DFT results

HfZrO4 (Pc, monoclinic), zirconium-site aluminum complexed with oxygen-site fluorine, polar orthorhombic phase, Hf and Zr in alternate (001) planes, charge -1, spin 1/2, on the O site with 1 Hf and 2 Zr at a mean 2.11 Å, about C1 symmetry, nucleus: Zr with 6 O at 2.08 to 2.44 Å and 1 F at 2.47 Å, with the most spin | DD-PBE0 on HSE06 geometries (remark: not checked against measurements) | quadrupole interaction constant eQV_zz/h for zirconium-91: -29.0 MHz
the second transition state in the aqueous cleavage of the Si-N bond of Si(NH2)3-NH2 (a cluster model of silicon nitride) by OH⁻, 6 further explicit waters, etchant at 1 mol/L, associative path; at this point: H transfer | ωB97M-V/SMD//B3LYP-D4 | Si–N(leaving group) Wiberg bond index: 0.73 | q_IAO(central Si): 1.69 e | intrinsic atomic orbital (IAO) charge of the departing nitrogen: -1.01 e
Re adatom on a free-standing 1T-PtS2 monolayer with a nearest-neighbour S divacancy across the layer, one vacancy in the top and one in the bottom face | HSE06+rVV10 on r²SCAN+rVV10 geometries (remark: not checked against measurements; may not be converged; the empty opening is metastable; a lower state that displaces an atom of the sheet isn't counted) | Eb for penetration through the sheet, from the most stable site: 1.26 eV
amorphous InZnO_x (In/Zn = 1/2), O atom (bonded to 2 In and 1 Zn; 3.11 Å from the defect) at an O vacancy holding one H (charge -1; as H on metal; the missing O was bonded to 4 Zn; nearest metals Zn at 1.7 Å, Zn at 1.7 Å, Zn at 1.9 Å, Zn at 2.3 Å and Zn at 3.2 Å) | HSE06 on r²SCAN geometries (remark: such values missed their lab check; a learned potential made the glass; it may ionize in a larger cell; metals trap two of the electrons, and in HSE06 such forms are almost never as stable as charge +1) | C_Q(¹⁷O): 5.48 MHz
Al2O3 on In3GaZn2O8 (both amorphous), O atom (bonded to 1 Zn at 1.95 Å and 2 In at 2.07 Å; 5.7 Å from the defect's centre; 6.8 Å into the amorphous In3GaZn2O8 from the interface) at an O vacancy (charge 0; 6.8 Å into the amorphous In3GaZn2O8 from the interface) in a stack | HSE06 ΔSCF (remark: atoms' shifts narrowly missed their lab check; one small model of the interface; includes a wider rearrangement of the stack; atoms move off their sites) | ΔEB(O 1s) referenced to the average line position inside the a-In3GaZn2O8 layer without the defect: -1.31 eV
IrF6* → IrF5* + F* on Ir(211) precovered with 5.5 H/nm², cell cross-section 1.09 nm^2 | RPBE//rev-vdW-DF2 (remark: it binds differently on the clean surface) | change in apparent activation energy relative to the clean surface, both measured from the gas phase: 1.27 eV
bare CoSi2(111), ending in a Si-Co-Si trilayer, ordered monolayer of the thiol C8H18S (R-SH → RS* + ½ H2, R = octyl), 4.1 molecules per nm², 2 per cell | optB88-vdW on rev-vdW-DF2 geometries (remark: not checked against measurements) | energy of reaction per attached molecule starting from the unfunctionalised substrate and the gas (negative if downhill): -2.06 eV
rutile (TiO2), titanium-site magnesium complexed with titanium-site magnesium, charge -1, spin 1/2, about C1 symmetry, nucleus: Mg with 6 O at 1.90 to 2.07 Å, part of the defect, 2.07 Å from the atom with the most spin | PBEsol on HSE06 geometries (remark: this charge is never the stable one; the sign means little, as η is near 1) | e²qQ/h for ²⁵Mg: 3.72 MHz
Mn substituting for Ni at the Σ9 (221)[1-10] symmetric tilt grain boundary in CsCl-type NiAl, 1.35 solute atoms per nm² | PBEsol + Landauer transport (remark: the same calculation in r2SCAN missed its lab check on pure metals' clean boundaries; a lower structure may exist; what a magnetic solute adds depends strongly on the functional; may not be converged) | RA_↑: 2.02 fΩ m² | specific resistance, ↓ spin channel only: 2.26 fΩ m²
Ti(C6H6)2 adsorbed on Si-terminated C54-TiSi2(111) precovered with 17.6 Ti per nm², 1.82 nm² cell | r²SCAN+rVV10//rev-vdW-DF2 (remark: the same calculation in rev-vdW-DF2 missed its lab check on clean surfaces; it may split as it lands) | energy of adsorption (negative = exothermic): -3.49 eV | adsorption energy difference from the bare surface (positive if weaker): -2.33 eV
hydroxylated wurtzite ZnO(0001) with a bridging OH density of 5.6 × 10¹⁴ cm⁻², F atom (bonded to Zn of the surface) of reacted ClF3 (split into ClF2 (on O and Zn) and F (on Zn)), 0.92 nm⁻² coverage | HSE06 ΔSCF on r²SCAN+rVV10 geometries (remark: its lab check passed, but had no case like this; the slab has an unscreened polarization field; the slab's own field lowers the top's lines by roughly 0.2 eV against the substrate's; other products may be lower) | binding energy Eb of the fluorine 1s level with respect to the vacuum level of the surface without adsorbates (calibrated to one measured line): 686.59 eV
non-crystalline GaF3, reaction Ga(Me2amd)* + 2 F* → Ga vacancy + GaF2(Me2amd)(g) (Me2amd = N,N'-dimethylacetamidinate) at a top Ga atom (originally bonded to 5 F), 1.39 nm^2 surface supercell | ωB97M-V//r²SCAN+rVV10 (remark: not checked against measurements; one site of one small amorphous model) | etch product desorption energy: 3.05 eV
amorphous InGaZnO4, O atom (bonded to 1 In, 1 Ga and 2 Zn; 2.86 Å from the defect) at an O vacancy with one H 2.3 Å away (charge +1; as H on metal; the missing O was bonded to 1 In, 1 Ga and 2 Zn; the metals nearest to the vacant site are Ga at 2.0 Å, Zn at 2.2 Å, Zn at 2.4 Å, In at 3.0 Å and Ga at 3.1 Å) | LAK on r²SCAN geometries (remark: such values missed their lab check; a learned potential made the glass) | C_Q(¹⁷O): 2.85 MHz
TiN(001)/monoclinic HfO2(010)/TiN(001) capacitor, added C atom (bonded to 1 Ti at 1.95 Å and 3 Hf at 2.07 to 2.19 Å; 2.1 Å into the monoclinic HfO2(010) from the electrode's outer plane) at interstitial C (2.1 Å into the monoclinic HfO2(010) from the electrode's outer plane) in a stack | DFT (r2SCAN) (remark: one small model of the interface; the stack has a lower, rebuilt form; includes a wider rearrangement of the stack; atoms move off their sites) | C Bader charge (ground state): -1.79 e | on-site electron population difference, core-hole state minus ground state, in bands within ~1 eV of EF: 0.00
initially bare GaN(10-10), after replacing 1.0 N per nm² by 3 Br each, 0.99 nm^2 surface supercell | r²SCAN+rVV10 (remark: from a provisional projection) | average Ga-N back-bond ICOHP before surface modification (bonds that stay intact, surface Ga that receives 1 added Br): -5.96 eV | ICOHP_avg,after of retained Ga–N back bonds for surface Ga coordinated by 1 added Br: -5.65 eV
Si-O bond breaking by HF(aq) in SiO2 modeled as a SiF3-OSi(OH)3 cluster, with 1 more explicit water and 1 M etchant, adduct-forming associative path | ωB97M-V/SMD//B3LYP-D4 (remark: this method missed its lab check; no saddle was found, so a constrained structure stands in for it) | TS3 electronic energy (Si-O bond breaks, vs. free reactants): -4.9 kJ/mol